First-principles data

Crystal	Space group	Case	Functional	Result
Pd$_{3}$Sn	P$\bar{6}$m2	biaxial ε$_{∥}$ = -1.2%, (0001) plane	DFT (LDA)	relative change in the (0001) interplanar spacing 1.272 %
trivanadium tetrasulfide	C2/m	AFM stacking of FM (010) layers	DFT-PBEsol	electronic DOS in a window of about ±0.4 eV centered on the Fermi energy 0.577 states/eV per atom; highest spin moment of any atom 1.578 μB
Pt2Ge3	P-3m1	on the lattice of Ni2Ge3	DFT-PBE	mean nearest-neighbour distance 2.472 Å; ⟨d$_{NN}$⟩ (Pt site, 11-fold coordination) 2.724 Å
DyNi9Au2	P63/mmc, #194	-	DFT-PBE	lattice parameter a 4.851 Å; c lattice constant 15.56 Å
SrMgS2	P4/mmm	-	DFT-PBEsol	ΔE$_{f}$ -1.67 eV per atom
rutile TiO2	P42/mnm	+1.5% biaxial strain in the (100) plane	DFT-PBE	lowest q = 0 optical phonon frequency ν$_{opt}$ (minus sign if imaginary) -150.2 cm⁻¹
InPbTe	R-3m	at 3 GPa	rev-vdW-DF2	lattice parameter a 4.380 Å; c lattice constant 37.71 Å; density ρ 7.150 g/cm^3; mean nearest-neighbour distance 2.853 Å; minimum distance from Te to its nearest neighbors 2.865 Å; maximum distance from Te to its first-shell neighbors 2.865 Å
CaSn2CdO4	Pm	at 3 GPa	MACE-MPA-0 (machine-learned potential)	volume per atom 17.7 Å^3/atom
zirconium tetrachloride	P2/c	-	PBE+D3(BJ)	lowest q = 0 optical phonon frequency ν$_{opt}$ (minus sign if imaginary) 42.56 cm⁻¹; relative permittivity ε$_{r}$ (electronic contribution, averaged over directions) 3.372; isotropically averaged refractive index n(λ → ∞) 1.836
ordered Al$_{0.75}$Ga$_{0.25}$Bi	P$\bar{4}$3m	-	PW91	theoretical electronic band gap 0.00 eV
AlGaInP$_{3}$	P3m1	-	PET-MAD-S 1.6 (machine-learned potential)	volume per atom 22.1 Å^3/atom
rutile germania	-	-	WC	structural energy difference relative to the Fd$\bar{3}$m form -371.6 meV atom⁻¹
Ni2CuAg	F-43m	-	DFT-r2SCAN	volume per atom 12.5 Å^3/atom
MoO$_{9}$W$_{2}$	Cmmm	biaxial ε$_{∥}$ = -1%, (010) plane	vdW-DF-cx	strain energy E$_{s}$ 4.769 meV atom⁻¹; ⟨σ$_{∥}$⟩ (tension positive) -5.137 GPa
Ca$_{2}$CrO$_{6}$Ti	I4/mmm	-	DFT-r2SCAN	magnetization M 0.00 μB/atom
Pb2HfRuO6	I4/m	-1.2% biaxial strain in the (110) plane	DFT-PBEsol	magnetization M 0.20 μB/atom